Computed values

According to HISS+SOC, the (11-20) surface of RbScTe2 (P63/mmc) (4.3 Å film) has a calculated band gap E_g of 2.92 eV. At the PBEsol+DMFT level, Sc₂Mn₃Ge (101̄0) (P6₃/mmc, hexagonal) (8.5 Å slab) shows a calculated band gap E_g of 0.00 eV. According to HSE12s, KGdTe₄ (100) (P4/nbm, tetragonal) (13.5 Å slab) has a calculated band gap E_g of 1.34 eV. At the GGA-PBEsol level, Sr₂Pt₂SbAs₃ (Amm2, orthorhombic) shows a calculated band gap E_g of 0.00 eV.